{"formula": "Sr3Mg4La", "sg": "P4/mmm", "xc": "DFT-HSE06", "density of states within about 0.2 eV of the Fermi level [states/eV per atom]": 0.704}